DFT results

formula, symmetry, system, functional, remark, result
Rh2Ni2Mg3In, Fmmm, -, PBEsol+DMFT, -, calculated band gap 0.00 eV
Si₇Sn₅, "Cm, #8", -, r²SCAN, -, volume 27.5 Å³ per atom
AgMg₂PtSb₂, "P4̄m2, #115", -, LAK, -, calculated band gap 0.00 eV
In₃O₆Sc, "P6̄m2, #187", -, LDA, -, calculated smallest direct gap 1.517 eV
AsLaNNi₂, "Cmcm, #63", -, SOGGA11, doubtful: the cell isn't fully relaxed, formation energy -0.82 eV per atom
GaSb2BAs4, P3m1, on the lattice of GaAl2BAs4, HSE06, -, density of states within about 0.2 eV of the Fermi level 0.372 states/eV per atom
Cd₃GaIn₂P₃Se₃, "Cm, #8", at 3 GPa, HSE06, -, lattice constant a 7.096 Å; lattice constant b 12.30 Å; lattice constant c 7.268 Å; density 5.351 g/cm³; mean distance to the nearest neighbour 2.472 Å; shortest distance from Cd to its first shell of neighbours 2.502 Å
Au2AgPd3In2, C222, -, SevenNet-l3i5 (machine-learned potential), -, lowest optical phonon at the zone centre (negative if imaginary) 44.10 cm⁻¹